First-principles data

amorphous Ga2O3, Ga atom (with a share of the trapped electrons; neighbours O at 1.85, 1.93, 2.04 and 2.12 Å; nearest metal Ga at 2.48 Å; 2.69 Å from the defect) at interstitial H (charge -1; as a hydroxyl; nearest metals Ga at 2.4 Å, Ga at 2.7 Å, Ga at 3.6 Å, Ga at 3.7 Å and Ga at 3.7 Å); LAK ΔSCF on r²SCAN geometries (remark: not checked against measurements; a learned potential made the glass; metals trap two of the electrons, and in HSE06 such forms are almost never as stable as charge +1; without the cell's charged background, about 0.2 eV higher per unit of positive charge); core-level Ga 2p binding-energy shift (relative to its element's mean in the defect-free film) -0.61 eV
Al on Zn's site with added H near the interface of amorphous Al2O3 on amorphous InGaZn4O7, 0.1 Å into the amorphous InGaZn4O7 from interface 1; HISS (remark: one site in one model; the passivant doesn't stay bonded at the defect; its depth differs with its charge; not checked against measurements); passivation reaction energy (negative if exothermic) exchanging atoms with H2 molecules (Fermi level at mid-gap of amorphous InGaZn4O7) -1.66 eV